First-principles data

| Compound | Space group | Case | Theory | Remark | Phonon-limited electrical resistivity along a at 673 K [uOhm cm] | b-axis phonon-limited resistivity at 673 K [uOhm cm] | ρph along the c axis at 673 K [uOhm cm] | Directionally averaged electron-phonon resistivity at 673 K [uOhm cm] |
|---|---|---|---|---|---|---|---|---|
| Co2MoB4 | Immm, orthorhombic | - | PBEsol + Boltzmann transport | the same calculation in r2SCAN missed its lab check | 27.4 | 24.5 | 38.6 | 29.1 |
| Au3Hf | Pmmn, orthorhombic | with the a axis shorter than b | RPBE + Boltzmann transport | the same calculation in r2SCAN missed its lab check | 56.7 | 36.3 | 81.2 | 52.2 |